Computed values

With transition-state theory on rev-vdW-DF2 on r2SCAN+rVV10 geometries, we obtain for one He atom in SiO2 glass of ordinary density modelled by the bond-switching method (remark: the same calculation in r2SCAN+rVV10 missed its lab check on average over such films; the glass is a bond-switching model; uncertain by an order of magnitude or more; this model of silica is too open, and so too permeable) a lg P at 25 °C (permeability P in mol/(m·s·Pa), dilute permeant, median over 5 cells) of -15.4, a lg P at 200 °C (permeability P in mol/(m·s·Pa), dilute permeant, median over 5 cells) of -14.5, a lg P at 400 °C (permeability P in mol/(m·s·Pa), dilute permeant, median over 5 cells) of -14.1 and a lg P at 900 °C (permeability P in mol/(m·s·Pa), dilute permeant, median over 5 cells) of -13.6.